Calculated properties

Ti6IrNbO16 (space group C2)
functional: r2SCAN+U
modulus of elasticity in shear: 103 GPa
modulus of elasticity: 268 GPa

Ba11AlAs9 (space group Iba2)
functional: r2SCAN+rVV10
modulus of elasticity in shear: 21 GPa
modulus of elasticity: 51 GPa

PtTi4N3 (space group P63/mmc)
functional: r²SCAN
modulus of elasticity in shear: 134 GPa
modulus of elasticity: 343 GPa

ordered NiGe₀.₅Si₀.₅ (space group P2₁/m)
functional: r²SCAN
modulus of elasticity in shear: 80 GPa
modulus of elasticity: 206 GPa

Al1 In2 Sb3 (space group I-4m2)
functional: r2SCAN+rVV10
modulus of elasticity in shear: 25 GPa
modulus of elasticity: 65 GPa

O9 Ti3 Y2 (space group P2₁2₁2₁)
functional: r²SCAN
modulus of elasticity in shear: 88 GPa
modulus of elasticity: 225 GPa

Cd1 Cs2 Ge1 I6 (space group Fm-3m)
functional: r²SCAN
modulus of elasticity in shear: 11 GPa
modulus of elasticity: 28 GPa

Al4 Ni3 Pt1 (space group P4/mmm)
functional: r²SCAN
modulus of elasticity in shear: 65 GPa
modulus of elasticity: 174 GPa

PbSbPS (space group R3m)
functional: r²SCAN
modulus of elasticity in shear: 23 GPa
modulus of elasticity: 57 GPa

BiSc7Se12 (space group C2/m)
functional: r²SCAN
modulus of elasticity in shear: 34 GPa
modulus of elasticity: 82 GPa

ordered Mg₀.₅Zn₀.₅In₂GeP₄ (space group P-42m)
functional: r²SCAN
modulus of elasticity in shear: 38 GPa
modulus of elasticity: 97 GPa

BeB4S7 (space group C2)
functional: r²SCAN
modulus of elasticity in shear: 79 GPa
modulus of elasticity: 185 GPa

In2 P2 Sr1 (space group P6₃/mmc)
functional: r²SCAN
modulus of elasticity in shear: 38 GPa
modulus of elasticity: 93 GPa

Bi1 Ir1 Se2 (space group R-3m)
functional: r2SCAN+rVV10
modulus of elasticity in shear: 19 GPa
modulus of elasticity: 52 GPa

Cr1 O6 Sb1 Ti1 (space group P2/c)
functional: r2SCAN+U
modulus of elasticity in shear: 132 GPa
modulus of elasticity: 334 GPa

B2 Hf3 N2 (space group R-3m)
functional: r²SCAN
modulus of elasticity in shear: 199 GPa
modulus of elasticity: 478 GPa

CaAlSi (space group Pnma)
functional: r²SCAN
modulus of elasticity in shear: 29 GPa
modulus of elasticity: 74 GPa

Be1 Co3 Si4 (space group P4/mmm)
functional: GGA-PBEsol
modulus of elasticity in shear: 106 GPa
modulus of elasticity: 268 GPa

Li2Ca6Sc4O11 (space group P-3m1)
functional: r²SCAN
modulus of elasticity in shear: 68 GPa
modulus of elasticity: 169 GPa

La3 O3 Sb1 (space group C2/c)
functional: r²SCAN
modulus of elasticity in shear: 26 GPa
modulus of elasticity: 67 GPa

Ga2 Ge3 Ir4 Zn1 (space group P2₁2₁2)
functional: r²SCAN
modulus of elasticity in shear: 84 GPa
modulus of elasticity: 219 GPa

Ca3Ta2O8 (space group I41/a)
functional: r²SCAN
modulus of elasticity in shear: 62 GPa
modulus of elasticity: 161 GPa

Mg1 N3 Ti2 (space group Immm)
functional: r²SCAN
modulus of elasticity in shear: 196 GPa
modulus of elasticity: 465 GPa

Al2Mo3N6 (space group P63/mcm)
functional: r2SCAN+rVV10
modulus of elasticity in shear: 209 GPa
modulus of elasticity: 505 GPa